DFT results

Q: What does optB88-vdW give for the (11-20) surface of SrMgCu2Ga2 (space group P-3m1) (8.5 Å film)?
A: The density of states within about 0.2 eV of the Fermi level is 0.399 states/eV per atom.

Task: estimate the r2SCAN+D3(BJ) result for a (100) slab of TiNbO$_{4}$ (space group Pmma) (3.9 Å film).
Answer: density of states within about 0.2 eV of the Fermi level 0.211 states/eV per atom, spin polarisation near the Fermi level 99.19 % and largest spin moment on one atom 0.358 μB

Q: What does r²SCAN give for a (100) slab of BaNi$_{2}$Ga$_{2}$ (space group I4/mmm) (10.4 Å film)?
A: The density of states within about 0.2 eV of the Fermi level is 0.653 states/eV per atom.

Q: What does PBEsol give for a (10$\bar{1}$0) slab of SnAs (space group P6$_{3}$/mmc) (6.9 Å film) (remark: doubtful)?
A: The density of states within about 0.2 eV of the Fermi level is 0.396 states/eV per atom.

Task: estimate the HISS result for a (10$\bar{1}$0) slab of Hf$_{2}$Mn$_{3}$Ge (space group P6$_{3}$/mmc) (8.5 Å film).
Answer: density of states within about 0.2 eV of the Fermi level 0.442 states/eV per atom, spin polarisation near the Fermi level -45.70 % and largest spin moment on one atom 4.256 μB

Task: estimate the r²SCAN result for a (110) slab of Hf$_{2}$NbCN$_{2}$ (space group I4mm) (4.5 Å film).
Answer: density of states within about 0.2 eV of the Fermi level 0.488 states/eV per atom

Q: What does LDA give for the (001) surface of NbNi4 (space group Imma) (12.2 Å film)?
A: The density of states within about 0.2 eV of the Fermi level is 0.765 states/eV per atom.

Q: What does HSE06 give for a thin (001)-oriented layer of Ni$_{5}$GeAs$_{2}$ (about 11 Å thick (on the ordered crystal's own axes), with P for the outermost As)?
A: The density of states within about 0.2 eV of the Fermi level is 0.341 states/eV per atom.

Q: What does PBEsol give for a (100) slab of D022 WNi$_{3}$ (5.3 Å film)?
A: The density of states within about 0.2 eV of the Fermi level is 1.077 states/eV per atom.

Task: estimate the PBEsol result for a (100) film of CaZn2Al2 (about 8 Å thick, with Si for the outermost Al) (remark: doubtful).
Answer: density of states within about 0.2 eV of the Fermi level 0.359 states/eV per atom

Q: What does PBEsol give for In$_{5}$Ge (space group Cmmm)?
A: The density of states within about 0.2 eV of the Fermi level is 0.437 states/eV per atom.

Task: estimate the HSE06 result for a (11$\bar{2}$0) slab of Y$_{2}$RhZn$_{6}$ (space group P$\bar{3}$m1) (8.4 Å film).
Answer: density of states within about 0.2 eV of the Fermi level 0.480 states/eV per atom

Task: estimate the HISS+SOC result for a thin (11$\bar{2}$0)-oriented layer of Mg$_{2}$YAs$_{2}$ (about 11 Å thick (on the ordered crystal's own axes), with In for the outermost Mg).
Answer: density of states within about 0.2 eV of the Fermi level 0.263 states/eV per atom

Task: estimate the optB86b-vdW result for the (0001) surface of hcp Ca (space group P63/mmc) (9.6 Å film) (remark: doubtful).
Answer: density of states within about 0.2 eV of the Fermi level 1.630 states/eV per atom

Q: What does LDA give for a (10$\bar{1}$0) slab of V$_{2}$W (space group P$\bar{3}$m1) (3.7 Å film)?
A: The density of states within about 0.2 eV of the Fermi level is 1.446 states/eV per atom.

Task: estimate the r²SCAN result for a (110) slab of CaLa$_{2}$Zn (space group P4mm) (7.7 Å film).
Answer: density of states within about 0.2 eV of the Fermi level 1.090 states/eV per atom

Task: estimate the r2SCAN+SOC result for a (110) slab of Y$_{4}$ZnAl$_{3}$ (space group P4/mmm) (10.0 Å film).
Answer: density of states within about 0.2 eV of the Fermi level 0.514 states/eV per atom

Task: estimate the HSE06 result for Au$_{2}$GaSb (space group I$\bar{4}$2d).
Answer: density of states within about 0.2 eV of the Fermi level 0.347 states/eV per atom

Task: estimate the r²SCAN result for a (010) slab of Sc$_{3}$Zn$_{4}$Al$_{2}$ (space group C2/m) (4.3 Å film) (remark: doubtful: the cells may differ in a second way, such as a distortion that only some of them made, so their differences needn't come from the stated change).
Answer: density of states within about 0.2 eV of the Fermi level 0.850 states/eV per atom

Q: What does r²SCAN give for the (110) surface of RuNi4Ga5 (space group P4/mmm) (6.2 Å film)?
A: The density of states within about 0.2 eV of the Fermi level is 0.547 states/eV per atom.

Q: What does LDA give for a (101) slab of Mg$_{5}$Y (space group P4/mmm) (13.3 Å film)?
A: The density of states within about 0.2 eV of the Fermi level is 0.745 states/eV per atom.

Task: estimate the r²SCAN result for a (10$\bar{1}$0) slab of MoNi$_{3}$ (space group P6$_{3}$/mmc) (13.0 Å film).
Answer: density of states within about 0.2 eV of the Fermi level 0.851 states/eV per atom

Task: estimate the PBEsol result for a (11$\bar{2}$0) slab of Ti$_{2}$Ta$_{2}$Ru$_{3}$Cu (space group R3m) (8.7 Å film).
Answer: density of states within about 0.2 eV of the Fermi level 0.706 states/eV per atom

Task: estimate the r²SCAN result for half-Heusler HfRuSb.
Answer: density of states within about 0.2 eV of the Fermi level 1.159 states/eV per atom and mean Fermi velocity 3.133 10⁵ m/s